Simulation summary

When the reaction CH3CH2CH* → CH3CH2C* + H* on Si-terminated C49-TiSi2(021) (axes a < c < b) is calculated with rev-vdW-DF2 (remark: this method missed its lab check), the activation barrier from the adsorbed reactant is 0.65 eV.

We ran rev-vdW-DF2 on the Ni(CH2CHCH2)(CH2CHCH)* → Ni(CH2CHCH2)* + CH2CHCH* reaction on nickel-terminated δ-Ni2Si(100) (axes b < a < c) (remark: this method missed its lab check; the saddle has no imaginary mode on a rigid slab) and found that its activation barrier from the adsorbed reactant is 0.41 eV.

We ran optB88-vdW//rev-vdW-DF2 on Cp(ads) → cyclo[CCHCHCHCH](ads) + H(ads) on the Ir(111) surface (remark: the same calculation in rev-vdW-DF2 missed its lab check) and found that its activation barrier from the adsorbed reactant is 1.21 eV.

When the reaction BHCl2* → BCl2* + H* on Rh(211) is calculated with optB88-vdW//rev-vdW-DF2 (remark: the same calculation in rev-vdW-DF2 missed its lab check), the activation barrier from the adsorbed reactant is 0.16 eV and the energy of the transition state relative to the gas-phase reactant is -1.81 eV.

We ran optB88-vdW//rev-vdW-DF2 on the surface reaction Ta(CH3)(NH3)Cl2(a) → Ta(CH3)(NH2)Cl2(a) + H(a) on the N termination of ε-TaN(10-11) (remark: the same calculation in rev-vdW-DF2 missed its lab check) and found that its activation barrier from the adsorbed reactant is 0.73 eV.

We ran rev-vdW-DF2 on the reaction Al(acac)I2* → Al(acac)I* + I* on Al/Co-terminated CoAl(110) (acac: acetylacetonate) (remark: this method missed its lab check; an adsorbate has partly split; the barrier may be far too high, as the path may not begin at the reactant's lowest pose) and found that its activation barrier from the adsorbed reactant is 1.00 eV.

We ran rev-vdW-DF2 on CHCHC* → C2H2* + C* on Pt(111) (remark: this method missed its lab check) and found that its activation barrier from the adsorbed reactant is 1.31 eV.

When the reaction cyclo[CH(SiH3)CHCHCHCH]* → (Cp)* + SiH3* on Sc/Si-terminated ScSi(010) (axes c < a < b) is calculated with optB88-vdW//rev-vdW-DF2 (remark: the same calculation in rev-vdW-DF2 missed its lab check; the program warned about an electronic state), the activation barrier from the adsorbed reactant is 0.41 eV.

We ran optB88-vdW//rev-vdW-DF2 on the elementary step CHCCHC* + * → CCHCC* + H* on Ru(10-15) (remark: the same calculation in rev-vdW-DF2 missed its lab check) and found that its activation barrier from the adsorbed reactant is 0.81 eV.

When the reaction MoCp(CO)2(NO)* → MoCp(CO)(NO)* + CO* on Mo(110) precovered with 1.7 (Cp) per nm² (1.75 nm² cell) is calculated with optB88-vdW//rev-vdW-DF2 (remark: the same calculation in rev-vdW-DF2 missed its lab check on clean surfaces' barriers; an adsorbed state may be short-lived; it may split as it lands), the activation barrier from the adsorbed reactant is 0.49 eV.

We ran rev-vdW-DF2 on decomposition of surface-bound SiO to O* and Si* on Si-terminated TaSi2 (10-12) (remark: this method missed its lab check) and found that its activation barrier from the adsorbed reactant is 0.41 eV and its energy of the transition state relative to the gas-phase reactant is -2.27 eV.

When B2* → 2 B* on the Al-terminated (110) surface of Al3Ta is calculated with r2SCAN+rVV10//rev-vdW-DF2 (remark: the same calculation in rev-vdW-DF2 missed its lab check), the activation barrier from the adsorbed reactant is 2.34 eV.